Simulation summary

- orthorhombic Ta$_{2}$BaO$_{6}$ [Pmc2$_{1}$]: DFT-HSE06 volume 14.0 Å^3/atom
- orthorhombic Al$_{2}$SiO$_{5}$ [Pnnm]: DFT-r2SCAN electron density-of-states effective mass 0.47 m₀, m*$_{DOS}$,h 4.32 m₀, smallest vertical gap to the next band up among states near the conduction band edge 1.90 eV, effective electron mass m$_{n}$* in the direction of lowest mass 0.46 m₀, electron effective mass in the heaviest direction 0.49 m₀, energy of the lowest opposite-spin conduction state above the conduction band minimum 0.00 eV
- tetragonal Cr$_{4}$Mo$_{5}$(100) surface [I4/mmm], without spin polarization: DFT (LDA) specific surface energy 3.58 J/m²
- orthorhombic Zn$_{3}$RhCa$_{4}$ [Pmm2]: DFT-r2SCAN γ (most stable face and termination) 0.41 J/m², Φ (lowest-energy face, lowest-energy termination) 2.74 eV
- Cu24SbP7Se16S16 [Cm], carriers: electrons: HSE06 without spin-orbit coupling, at 300 K m*$_{DOS}$ (electrons, HSE06, no SOC) 1.00 m₀
- triclinic Sn$_{8}$FeZn$_{7}$Cu$_{16}$Se$_{24}$S$_{8}$ [P1]: DFT-HSE06 calculated bandgap energy 0.89 eV
- triclinic Ti$_{2}$ZrCaO$_{7}$ [P$\bar{1}$]: DFT-r2SCAN volume 11.5 Å^3/atom
- orthorhombic TeSeO$_{4}$ [Ima2]: DFT-HSE06 calculated smallest direct gap 4.44 eV, bandgap calculated with spin–orbit coupling (SOC) 4.15 eV, mass density 4.63 g cm⁻³, energy relative to the most stable decomposition products -22 meV/atom [experimental value: TeSeO4 (Cc): density = 4.927 g/cm³ (X-ray diffraction)]